First-principles data

At the r2SCAN+rVV10 level, F adsorbed on Ge(100)-(2×1):H, one H per dimer atom (coverage 0.78 per nm²) (remark: a bond of the surface opens) shows a shortest bond from adsorbate F to surface Ge of 1.78 Å.
According to B3LYP-D4/C-PCM, the reaction intermediate for Ti–O bond cleavage by Cl⁻ in Ti(OH)3-OTi(OH)3 (TiO2 cluster model) in aqueous solution (3 further explicit waters, etchant at 1 mol/L, a path on which the metal first binds the new group; at this point: with the bond whole and a new group other than water on the metal) has a d(Ti–O) for the bond to the leaving group of 2.034 Å, a Ti–Cl distance to the incoming group of 2.414 Å and an angle between the newly bound group and the leaving group at the reaction center of 152 deg.